First-principles data

monoclinic YZnF5 (space group C2/c), p-type conduction
functional: r2SCAN+SOC
Seebeck coefficient S at T = 300 K and doping concentration 1e+18 cm⁻³: 682 μV K⁻¹
Seebeck coefficient S at T = 300 K and doping concentration 1e+19 cm⁻³: 484 μV K⁻¹
Seebeck coefficient S at T = 300 K and doping concentration 1e+20 cm⁻³: 285 μV K⁻¹
Seebeck coefficient S at T = 300 K and doping concentration 1e+21 cm⁻³: 95 μV K⁻¹

orthorhombic Hg2ZnO3 (space group Cmc21), p-type conduction
functional: r2SCAN+SOC
remark: The undoped crystal's own electrons and holes change the coefficient by 10 μV/K or more up to 10²⁰ per cm³ at 300 K, up to 10²⁰ at 600 K and up to 10²¹ at 900 K, and the second set's often at heavier doping and lower temperature too. Those values, of which some even have their sign reversed, hang on the gap, and on giving electrons and holes the same relaxation time. r2SCAN usually makes a gap too narrow. HSE06 gives these bands a gap of 0.08 eV
Seebeck coefficient S at T = 300 K and doping concentration 1e+18 cm⁻³: -44 μV K⁻¹
Seebeck coefficient S at T = 300 K and doping concentration 1e+19 cm⁻³: 27 μV K⁻¹
Seebeck coefficient S at T = 300 K and doping concentration 1e+20 cm⁻³: 154 μV K⁻¹
Seebeck coefficient S at T = 300 K and doping concentration 1e+21 cm⁻³: 68 μV K⁻¹